Relaxed structures from a DFT study of Al on Si's site next to Au on Si's site in Si (Fd-3m)

They can include metastable forms and reference structures, such as a clean host or a free molecule. Learned potentials proposed many of the starting structures, and made any amorphous part.

A periodic cell (AlAuSi254, charge -1, net moment 1 μB), relaxed in r2SCAN:
256
Lattice="-10.8885 10.8885 10.8885 10.8885 -10.8885 10.8885 10.8885 10.8885 -10.8885" pbc="T T T"
Si 12.173 9.531 -6.824
Si 9.516 12.242 -6.795
Si 13.579 8.189 -5.474
Si 8.162 8.162 -5.442
Si 10.86 10.876 -5.428
Si 8.155 13.607 -5.439
Si 4.087 4.084 -4.081
Si 14.974 4.09 -4.086
Si 6.803 6.805 -4.082
Si 12.251 6.812 -4.093
Si 9.509 9.528 -4.066
Si 6.796 12.249 -4.077
Si 10.89 2.721 -2.72
Si 16.336 2.726 -2.722
Si 2.726 5.449 -2.721
Si 8.174 5.447 -2.724
Si 13.608 5.449 -2.728
Si 5.444 8.173 -2.723
Si 10.889 8.167 -2.725
Si 2.719 10.888 -2.72
Si 8.154 10.891 -2.712
Si 5.439 13.609 -2.719
Si 4.115 1.386 -1.364
Si 9.529 1.361 -1.361
Si 14.973 1.365 -1.361
Si 6.815 4.091 -1.364
Si 12.251 4.087 -1.363
Si 4.091 6.813 -1.362
Si 9.534 6.81 -1.361
Si 6.801 9.533 -1.353
Si 4.079 12.249 -1.357
Si 1.361 14.97 -1.361
Si 4.08 17.673 -1.378
Si 1.406 4.073 -1.334
Si 10.886 -0.001 0.002
Si 16.331 0 -0.001
Si 8.167 2.723 0
Si 13.611 2.725 -0.001
Si 2.873 2.808 0.032
Si 0.015 5.429 0.006
Si 10.891 5.446 0
Si 5.502 5.503 -0.005
Si 2.722 8.167 -0.001
Si 8.192 8.194 -0.001
Si 5.441 10.891 0.007
Si 2.723 13.612 0.002
Si -0.002 16.331 0
Si 2.722 19.031 -0.029
Au 1.245 1.477 1.116
Si 9.525 -1.364 1.363
Si 14.97 -1.36 1.363
Si 6.803 1.366 1.361
Si 12.249 1.361 1.358
Si 17.694 1.356 1.363
Si -1.341 4.062 1.372
Si 9.53 4.085 1.36
Si 14.973 4.087 1.359
Si 4.177 4.167 1.366
Si 1.366 6.804 1.363
Si 6.845 6.845 1.362
Si 12.253 6.809 1.361
Si 4.081 9.528 1.363
Si 9.544 9.545 1.364
Si 1.36 12.249 1.358
Si 6.807 12.252 1.364
Si 4.085 14.973 1.364
Si 1.355 17.696 1.361
Al 2.65 0.071 2.643
Si 10.885 -2.726 2.727
Si 8.162 0.002 2.718
Si 13.609 0 2.721
Si 19.049 -0.012 2.722
Si 10.887 2.719 2.719
Si 16.332 2.722 2.719
Si 5.479 2.762 2.733
Si -2.717 5.438 2.719
Si 2.734 5.449 2.722
Si 13.612 5.447 2.723
Si 8.186 5.464 2.722
Si 0 8.166 2.718
Si 5.449 8.172 2.723
Si 10.899 8.176 2.724
Si 2.721 10.89 2.721
Si 8.17 10.894 2.726
Si 0.003 13.611 2.719
Si 5.447 13.614 2.727
Si 2.719 16.336 2.718
Si -0.041 19.019 2.733
Si 0.002 2.719 2.778
Si 4.072 -4.062 4.07
Si 9.522 -4.085 4.091
Si 14.967 -4.085 4.084
Si 6.783 -1.351 4.07
Si 12.247 -1.361 4.082
Si 17.687 -1.365 4.086
Si 4.079 1.437 4.064
Si 9.526 1.359 4.082
Si 14.971 1.359 4.079
Si -4.083 4.082 4.081
Si 1.368 4.094 4.094
Si 6.835 4.107 4.087
Si 12.25 4.077 4.076
Si -1.36 6.804 4.081
Si 4.086 6.811 4.086
Si 9.54 6.816 4.084
Si -4.088 9.528 4.088
Si 1.362 9.527 4.079
Si 6.806 9.532 4.084
Si -1.356 12.248 4.076
Si 4.082 12.251 4.082
Si 1.363 14.973 4.082
Si -1.385 17.663 4.087
Si 5.436 -5.429 5.435
Si 16.33 -5.446 5.444
Si 8.151 -2.714 5.435
Si 13.607 -2.721 5.444
Si 5.421 0.031 5.414
Si 10.885 -0.002 5.445
Si 16.328 -0.001 5.445
Si 8.171 2.723 5.446
Si 13.609 2.715 5.438
Si 5.448 5.447 5.446
Si 10.89 5.435 5.436
Si 0.003 5.455 5.449
Si -2.722 8.165 5.442
Si 2.722 8.17 5.445
Si 8.167 8.168 5.444
Si 0.006 10.889 5.438
Si 5.442 10.891 5.444
Si -2.714 13.608 5.436
Si 2.724 13.613 5.445
Si -0.002 16.327 5.446
Si 10.883 -5.449 5.458
Si 2.734 2.75 5.461
Si -5.45 10.887 5.454
Si 9.542 -6.82 6.836
Si 6.804 -4.082 6.804
Si 12.251 -4.081 6.806
Si 9.52 -1.364 6.803
Si 14.968 -1.359 6.805
Si 4.071 -1.349 6.774
Si 1.36 1.362 6.791
Si 6.798 1.359 6.795
Si 12.248 1.359 6.805
Si -1.36 4.082 6.798
Si 4.082 4.101 6.823
Si 9.53 4.079 6.806
Si 14.971 4.074 6.796
Si -4.084 6.806 6.804
Si 1.361 6.814 6.812
Si 6.805 6.807 6.807
Si 12.248 6.789 6.794
Si -6.816 9.537 6.829
Si -1.352 9.527 6.796
Si 4.08 9.53 6.805
Si 9.526 9.523 6.807
Si -4.068 12.25 6.793
Si 6.802 12.248 6.806
Si 1.363 12.251 6.805
Si -1.357 14.968 6.806
Si 5.434 -2.712 8.147
Si 10.906 -8.184 8.213
Si 8.168 -5.446 8.17
Si 10.883 -2.726 8.166
Si 2.719 0.002 8.155
Si 8.161 0.002 8.161
Si 0.001 2.72 8.159
Si 5.443 2.721 8.164
Si 10.889 2.72 8.169
Si -2.721 5.442 8.163
Si 8.163 5.436 8.164
Si 13.611 5.429 8.153
Si 2.719 5.456 8.177
Si 10.885 8.144 8.151
Si -5.444 8.165 8.169
Si 0.001 8.171 8.17
Si 5.437 8.166 8.165
Si -8.177 10.898 8.206
Si -2.708 10.888 8.152
Si 2.722 10.891 8.168
Si 8.161 10.884 8.168
Si -5.422 13.614 8.15
Si 6.816 -6.813 9.535
Si 4.086 -4.08 9.519
Si 9.535 -4.095 9.535
Si 1.364 -1.359 9.522
Si 6.801 -1.364 9.519
Si 12.245 -1.363 9.527
Si -1.36 1.364 9.525
Si 4.08 1.357 9.522
Si 9.523 1.359 9.525
Si -4.082 4.082 9.527
Si 1.358 4.081 9.525
Si 6.8 4.076 9.528
Si -1.36 6.803 9.527
Si 4.077 6.809 9.536
Si 9.519 6.795 9.525
Si -4.063 9.53 9.511
Si 1.361 9.53 9.531
Si 6.797 9.519 9.526
Si 12.223 9.496 9.526
Si 9.537 12.204 9.555
Si 8.18 -8.182 10.894
Si 5.447 -5.444 10.883
Si 2.724 -2.721 10.884
Si 8.165 -2.726 10.883
Si 0.008 0.007 10.885
Si 5.443 -0.003 10.884
Si 10.885 -0.001 10.888
Si -2.72 2.722 10.889
Si 2.714 2.713 10.885
Si 8.164 2.718 10.889
Si -5.443 5.443 10.886
Si -0.001 5.442 10.889
Si 5.416 5.418 10.888
Si 8.107 8.108 10.884
Si -2.721 8.165 10.886
Si 2.719 8.169 10.895
Si 10.801 10.738 10.922
Si -5.421 10.888 10.859
Si 6.807 -4.086 12.248
Si 4.083 -1.362 12.249
Si 9.523 -1.363 12.248
Si 6.801 1.357 12.249
Si 9.524 4.08 12.248
Si -6.809 9.531 12.169
Si 1.36 1.361 12.252
Si -1.363 4.084 12.253
Si 4.065 4.066 12.252
Si -4.089 6.81 12.25
Si 1.358 6.803 12.253
Si 6.764 6.765 12.251
Si 9.443 9.433 12.254
Si 5.445 -2.724 13.611
Si 2.722 -0.001 13.613
Si 8.163 -0.002 13.612
Si -0.001 2.723 13.615
Si 5.434 2.711 13.613
Si -2.726 5.447 13.611
Si 2.716 5.44 13.615
Si 8.146 5.424 13.61
Si -5.467 8.189 13.581
Si 5.438 8.161 13.611
Si 4.082 -4.079 14.976
Si 1.364 -1.356 14.98
Si -1.361 1.364 14.981
Si 4.077 1.357 14.98
Si -4.082 4.088 14.98
Si 1.357 4.082 14.981
Si 6.794 4.069 14.972
Si 5.444 -5.445 16.33
Si 2.723 -2.717 16.343
Si 0.001 0.003 16.343
Si -2.718 2.726 16.346
Si 2.719 2.72 16.343
Si 1.363 1.359 17.712
